{"compound": "Ti2IrPtNi2Ga2", "space_group": "P-4m2", "method": "SOGGA", "formation energy from the elements [eV/atom]": -0.68}
{"compound": "Nb3V2Te4", "space_group": "Cm", "method": "DFT (PBEsol)", "formation energy from the elements [eV/atom]": -0.35}
{"compound": "TiTa2SnS8", "space_group": "P2/m", "method": "rVV10", "formation energy from the elements [eV/atom]": -1.02}
{"compound": "WAs4", "space_group": "C2/c", "method": "SevenNet-0 (machine-learned potential)", "remark": "doubtful: it relaxed to a cell whose proportions differ from the given one's by over 8%", "formation energy from the elements [eV/atom]": 0.00}